Task: estimate the r2SCAN+rVV10 result for a free-standing ZrO₂ slab (parent phase: tetragonal P42/nmc, orientation: (101), cation layers: 6) (3.6 × 3.6 × 5.2 Å cell setting, bare surfaces, 1 Zr replaced by Ba in the topmost cation layer and 1 O removed from the slab per 45 Å² cell) (remark: not checked against measurements).
Answer: incorporation energy per Ba dopant from rocksalt BaO, with monoclinic ZrO₂ as by-product -1.755 eV per Ba and ΔE_vac(doped) − ΔE_vac(undoped) with ΔE_vac taken as dopant-side face minus far face -1.24 eV